transition-state theory on rev-vdW-DF2//r2SCAN+rVV10 (no better than guessing on published processes) run on bare TiN(100) versus amorphous SiO2 with 4.1 OH per nm², initial uptake of (1-ethyl-1,4-cyclohexadiene)(ethylbenzene)ruthenium after the inhibitor (dimethylamino)trimethylsilane (100 Pa; a layer with a one-molecule gap in each cell wherever it stays), precursor at 10 Pa (remark: this method missed its lab check on sticking probabilities; first steps on ideal surfaces, not a film's selectivity; one patch of a glass that a learned potential made; the limits are for a further step that takes 1 s or no time; the reference surface relaxed to a lower form; the slab has a lower form; this approach missed its lab check on selectivity; uptake on SiO2 is rough; uptake on TiN(100) may be too low) finished: lower limit of lg(r_TiN(100)/r_SiO2) at 150 °C = 0.6, lower limit of lg(r_TiN(100)/r_SiO2) at 250 °C = 0.6, log10 of the TiN(100)/SiO2 uptake rate ratio, upper limit, at 150 °C = 11.6, log10 of the TiN(100)/SiO2 uptake rate ratio, upper limit, at 250 °C = 12.3